Computed values

formula; space group; method; remark; calculated band gap with SOC [eV]
CuNa4O8Pt3; C2/m; DFT-HSE06; -; 2.59
O4Pt2Y; I41/a; DFT-r2SCAN; -; 0.00
AsIrTe4; P2/m; r2SCAN+rVV10; -; 0.00
Au10BaIn; Pmmm; DFT-r2SCAN; -; 0.00
In3MgSn3; R-3; DFT-r2SCAN; -; 0.00
B2HfTa; Amm2; DFT-r2SCAN; -; 0.00
CMgSnY2; P4/mmm; DFT-HSE06; -; 0.00
Th6C3N2H; C2/m; DFT-r2SCAN; -; 0.00
Al6AuBa; P4/mmm; DFT-r2SCAN; -; 0.00
Cu4HfSi4Zr2; Immm; DFT-r2SCAN; -; 0.00
Br8Co2KPb; R-3; r2SCAN+U+rVV10; -; 0.00
Al2Au4Sr; I4/mmm; DFT-r2SCAN; -; 0.00
DyInIr; P-62m; DFT-r2SCAN; 4f levels left out; 0.00
IrPd2Te2; Ibam; DFT-r2SCAN; -; 0.00
AsBi2Y3; I4/mmm; DFT-HSE06; -; 0.00
Hf3Pd2AuAl3; P-62m; DFT-r2SCAN; -; 0.00